Crystal	Space group	Method	Remark	Result
CdSn2I3Br3	Cm	rVV10	-	average nearest-neighbor distance around I (CN = 3) 3.132 Å; average nearest-neighbor distance around Br (CN = 3) 3.016 Å
CdSn2I6	C2/m	rVV10	-	average nearest-neighbor distance around I (CN = 3) 3.172 Å
Bi4Se4IBr3	Cm	r²SCAN+D3(BJ)	-	average nearest-neighbor distance around I (CN = 3) 3.241 Å; average nearest-neighbor distance around Br (CN = 3) 3.093 Å
Li2TeI3Br3	Cm	HSE06+D3	-	average nearest-neighbor distance around I (CN = 3) 2.963 Å; average nearest-neighbor distance around Br (CN = 3) 2.740 Å
Mg2V2I3Br5	Cm	r²SCAN+D3(BJ)	not the ground state	average nearest-neighbor distance around I (CN = 3) 2.840 Å; average nearest-neighbor distance around Br (CN = 3) 2.677 Å
Ti2HgI4	C2/m	r2SCAN	-	average nearest-neighbor distance around I (CN = 3) 2.871 Å